(001)-oriented monoclinic BeAs2 surface (P21/c, monoclinic), slab thickness = 11.0 Å by optB86b-vdW (remark: doubtful: it includes the strain energy of another functional's geometry) -> surface energy 1.05 J/m2
(001)-oriented cubic YGaF6 surface (Fm-3m, cubic), slab thickness = 8.1 Å by HSE06 -> surface energy 0.64 J/m2
(100)-oriented orthorhombic Nb5Sn surface (Cmmm, orthorhombic), slab thickness = 6.9 Å by AM05 (remark: doubtful: it includes the strain energy of another functional's geometry) -> surface energy 2.30 J/m2
Fe2Ir (C2/m), (100) surface, 8.3 Å film by BEEF-vdW (remark: doubtful: it includes the strain energy of another functional's geometry) -> surface energy 2.61 J/m2
Sc3SnO (P4/mbm), (100) surface, 9.2 Å film by r2SCAN -> surface energy 1.31 J/m2
(010)-oriented orthorhombic CsRbTlBi surface (Imm2, orthorhombic), slab thickness = 12.5 Å by HSE06 (remark: doubtful: it includes the strain energy of another functional's geometry) -> surface energy 0.15 J/m2
(001)-oriented cubic Ti3Zn2O surface (P4132, cubic), slab thickness = 6.7 Å by PET-MAD-S 1.6 (machine-learned potential) -> surface energy 2.20 J/m2
(100)-oriented orthorhombic Ga2AlN2P surface (Imm2, orthorhombic), slab thickness = 5.1 Å by HSE06 -> surface energy 1.19 J/m2
(010)-oriented monoclinic CuBiO2 surface (C2/m, monoclinic), slab thickness = 7.2 Å by AM05 (remark: doubtful: it includes the strain energy of another functional's geometry) -> surface energy 0.36 J/m2
(110)-oriented orthorhombic WRhPt surface (Imm2, orthorhombic), slab thickness = 8.9 Å by BLYP (remark: doubtful: it includes the strain energy of another functional's geometry) -> surface energy 1.71 J/m2
TaNb6Mo2 (C2/m), (001) surface, 9.2 Å film by MS1 (remark: doubtful: it includes the strain energy of another functional's geometry) -> surface energy 2.55 J/m2
CsZnAs (P-6m2), (11-20) surface, 4.2 Å film by PBEsol -> surface energy 0.33 J/m2
(110)-oriented tetragonal Ta5VMo4 surface (P4/mmm, tetragonal), slab thickness = 9.0 Å by r²SCAN+SOC (remark: doubtful: it includes the strain energy of another functional's geometry) -> surface energy 2.79 J/m2
Ba2HfSe4 (I4/mmm), (100) surface, 12.8 Å film by LDA (remark: doubtful: it includes the strain energy of another functional's geometry) -> surface energy 0.50 J/m2
(010)-oriented orthorhombic HfTa2C2 surface (Immm, orthorhombic), slab thickness = 8.6 Å by PBEsol -> surface energy 2.44 J/m2
(10-10)-oriented hexagonal Ti3ZnN surface (P63/mmc, hexagonal), slab thickness = 19.6 Å by LDA (remark: doubtful: it includes the strain energy of another functional's geometry) -> surface energy 2.27 J/m2
(11-20)-oriented ε-Fe2N-type W2C surface, slab thickness = 10.4 Å by r²SCAN+SOC (remark: doubtful: it includes the strain energy of another functional's geometry) -> surface energy 3.39 J/m2
(100)-oriented orthorhombic CaTiN2 surface (Pmmn, orthorhombic), slab thickness = 5.4 Å by r2SCAN -> surface energy 1.45 J/m2
(001)-oriented monoclinic Ir2In5 surface (C2/c, monoclinic), slab thickness = 7.6 Å by r2SCAN -> surface energy 0.91 J/m2
(001)-oriented tetragonal VCr2 surface (I4/mmm, tetragonal), slab thickness = 12.9 Å by LDA (remark: doubtful: it includes the strain energy of another functional's geometry) -> surface energy 4.26 J/m2
(001)-oriented tetragonal Ta3Mo4 surface (I4/mmm, tetragonal), slab thickness = 11.2 Å by optB88-vdW (remark: doubtful: it includes the strain energy of another functional's geometry) -> surface energy 4.00 J/m2
(110)-oriented monoclinic Ca2Ti2SnO8 surface (C2/m, monoclinic), slab thickness = 10.5 Å by PBEsol -> surface energy 0.88 J/m2
(10-10)-oriented trigonal PdNi2 surface (P-3m1, trigonal), slab thickness = 9.0 Å by vdW-DF2 (remark: doubtful: it includes the strain energy of another functional's geometry) -> surface energy 1.12 J/m2
(010)-oriented monoclinic Hf2S3 surface (C2/m, monoclinic), slab thickness = 5.3 Å by WC (remark: doubtful: it includes the strain energy of another functional's geometry) -> surface energy 0.78 J/m2
(100)-oriented tetragonal W3Si4 surface (I4/mmm, tetragonal), slab thickness = 7.9 Å by PET-MAD-S 1.6 (machine-learned potential) -> surface energy 3.07 J/m2
(110)-oriented orthorhombic Ag2GeS2Se surface (Cmc21, orthorhombic), slab thickness = 18.0 Å by PBEsol -> surface energy 0.29 J/m2
(11-20)-oriented hexagonal Ti4AlC2S surface (P-6m2, hexagonal), slab thickness = 7.8 Å by HISS (remark: doubtful: it includes the strain energy of another functional's geometry) -> surface energy 2.56 J/m2
Y3Ag3Si2Ge (P-62m), (10-10) surface, 12.1 Å film by HSE06 (remark: doubtful: it includes the strain energy of another functional's geometry) -> surface energy 1.54 J/m2
(100)-oriented tetragonal HfVGe surface (P4/nmm, tetragonal), slab thickness = 7.3 Å by rev-vdW-DF2 (remark: doubtful: it includes the strain energy of another functional's geometry) -> surface energy 2.59 J/m2
(100)-oriented orthorhombic ZrAuAl2 surface (Cmcm, orthorhombic), slab thickness = 10.2 Å by PBEsol -> surface energy 1.77 J/m2
Pd4Au4Ag (I4/mmm), (100) surface, 12.7 Å film by EAM (force field) -> surface energy 1.50 J/m2
(001)-oriented orthorhombic ZrTa5Mo6 surface (Immm, orthorhombic), slab thickness = 6.8 Å by PET-OMat-S (machine-learned potential) -> surface energy 2.65 J/m2